[r2SCAN with HSE06 band edges] bromellite (beryllium oxide), Ni substituting for Be (NiBe), in the growth that favours it most, with chemical potentials relative to the elements of -1.31 eV for Ni and -4.85 eV for Be (remark: not checked against measurements): defect formation energy of the +2 charge state for E_F at the valence band edge = -0.93 eV, defect formation energy of the +1 charge state for E_F at the valence band edge = -0.59 eV, defect formation energy of the 0 charge state for E_F at the valence band edge = 1.86 eV, defect formation energy of the -1 charge state for E_F at the valence band edge = 7.59 eV, defect formation energy of the -2 charge state for E_F at the valence band edge = 15.41 eV, defect formation energy E^f for a mid-gap Fermi level = 1.86 eV
[r2SCAN ΔSCF on r2SCAN+rVV10 geometries] amorphous HfO2 surface at a coverage of 6.7 OH per nm², C atom (bonded to 3 H and C) of intact adsorbed EtOH, coverage 0.84 per nm² (remark: not checked against measurements; one small patch, and a learned potential made the glass): core-level C 1s binding-energy shift (relative to C bonded to 3 H and C in gaseous EtOH) = -1.03 eV, initial-state part of the C 1s shift (relative to C bonded to 3 H and C in gaseous EtOH) = 0.21 eV, final-state (screening) part of the C 1s shift (relative to C bonded to 3 H and C in gaseous EtOH) = -1.24 eV
[HSE06 on r2SCAN geometries] amorphous InGaZnO4, H atom (of a hydroxyl; nearest O at 1.016 and 1.55 Å; its O has Zn at 1.94 Å (which has 4 O), In at 2.15 Å (5 O), In at 2.30 Å (5 O)) at interstitial H (charge +1; as a hydroxyl; nearest metals In at 2.5 Å, Ga at 2.5 Å, Zn at 2.5 Å, In at 2.5 Å and In at 3.0 Å) (remark: such values missed their lab check, which had only other elements; a learned potential made the glass): ²H quadrupolar coupling constant (C_Q) = 0.155 MHz, EFG asymmetry parameter η = 0.12
[vdW-DF2] Mo(CO)6 adsorbed on bare NiSi(010), in the setting Pnma, whose b is the shortest axis, coverage 0.89 per nm², intact (remark: not checked against measurements; the thin slab distorts; the surface is metastable, as it has a lower form; at best metastable, as a reacted form is lower in r2SCAN+rVV10; a bond of the surface opens): E_ad (negative values indicate attraction to the surface) = 0.22 eV
[HSE06 on r2SCAN geometries] amorphous GaZnO_x (Ga/Zn = 5/1), O atom (bonded to 2 Ga and 1 Zn at 1.81 to 2.02 Å), defect-free, quenched sample 2 (remark: such values missed their lab check; a learned potential made the glass): ¹⁷O quadrupolar coupling constant C_Q = 6.34 MHz
[DFT (r2SCAN)] D022 vanadium trialuminide, D022 structure (remark: not checked against measurements): S_e,closed/S_FS (area ratio, closed electron pockets to total Fermi surface) = 41 %, contribution of closed hole sheets to the total Fermi surface area = 59 %
[r2SCAN-D4//ωB97X-D3(BJ)] reaction In(OH)2(g) + e⁻ → In(OH)⁻(g) + OH(g) (remark: not checked against measurements): thermochemical reaction threshold ΔE(0 K) = 1.66 eV
[ωB97M-V//ωB97X-D3(BJ)] gaseous TaF4(NMe3), name: tetrafluoro(trimethylamine)tantalum (remark: not checked against measurements): AEA (anion consists of loosely bound fragments) = 0.93 eV
[r2SCAN+rVV10] SiOCH model surface of methylated a-SiO2 (2.8 Si-CH3/nm², 1.4 OH/nm²), hydridodimethylaluminium adsorbed, 1.45 nm² cell (remark: not checked against measurements; one patch of a glass that a learned potential made; the slab may have a lower form): E_ads of the molecule (negative = bound) = -1.13 eV
[ωB97M-V//ωB97X-D3(BJ)] gas-phase dissociative ionization e⁻ + NbMe → Nb⁺ + CH3 + 2 e⁻ (remark: not checked against measurements; an atom's spin-orbit lowering may be too small): thermochemical reaction threshold ΔE(0 K) = 9.11 eV
[PBEsol on r2SCAN geometries] cubic Si (silicon) (space group Fd-3m), slip by 1/2[1-10] on the (111) plane, in the shuffle set, with 2×10²⁰ free electrons per cm³ (remark: not checked against measurements): unstable stacking energy, atoms relaxed laterally as well as along the fault normal = 1360 mJ/m²
[HSE06 on r2SCAN geometries] amorphous InZnO_x (In/Zn = 1/3), O atom (bonded to 1 In and 3 Zn; 3.73 Å from the defect) at interstitial H (charge -1; as H on metal; nearest metals Zn at 1.6 Å, Zn at 1.9 Å, In at 2.9 Å, Zn at 3.0 Å and Zn at 3.0 Å) (remark: such values missed their lab check; a learned potential made the glass; usually not the lowest form at this charge): ¹⁷O quadrupolar coupling constant C_Q = 1.96 MHz